Simulation summary

r2SCAN + spin-orbit coupling run on cubic ordered InAs0.25P0.75 in #215, positive charge carriers (holes) (remark: The undoped crystal's own electrons and holes change the coefficient by 10 μV/K or more up to 10¹⁸ per cm³ at 900 K, and the second set's often at heavier doping and lower temperature too. Those values hang on the gap, and on giving electrons and holes the same relaxation time. r2SCAN usually makes a gap too narrow. HSE06 gives these bands a gap of 1.10 eV) finished: highest power factor over relaxation time (300 K) = 11 ×10¹⁰ W/(m K² s), highest power factor over relaxation time (600 K) = 37 ×10¹⁰ W/(m K² s), highest power factor over relaxation time (900 K) = 71 ×10¹⁰ W/(m K² s)
HSE06 + spin-orbit coupling run on rhombohedral MgO6PtSr3 in #167, positive charge carriers (holes) (remark: The holes are so heavy that they may hop rather than move in bands, which the calculation assumes) finished: highest power factor over relaxation time (300 K) = 7.5 ×10¹⁰ W/(m K² s), highest power factor over relaxation time (600 K) = 6.1 ×10¹⁰ W/(m K² s), highest power factor over relaxation time (900 K) = 4.9 ×10¹⁰ W/(m K² s)
r2SCAN+U and HSE06 run on trigonal MnO6SnTe in #150 (remark: signs depend on the cell's orientation) finished: piezoelectric stress coefficient (e11) = 0.07 C/m², piezoelectric stress coefficient (e14) = -0.10 C/m²
r2SCAN + spin-orbit coupling run on SrCa6O(PO4)4 in R-3m, electrons finished: Seebeck coefficient at 300 K (doping 1e+18 per cm³) = -430 μV/K, Seebeck coefficient at 300 K (doping 1e+19 per cm³) = -238 μV/K, Seebeck coefficient at 300 K (doping 1e+20 per cm³) = -83 μV/K, Seebeck coefficient at 300 K (doping 1e+21 per cm³) = -17 μV/K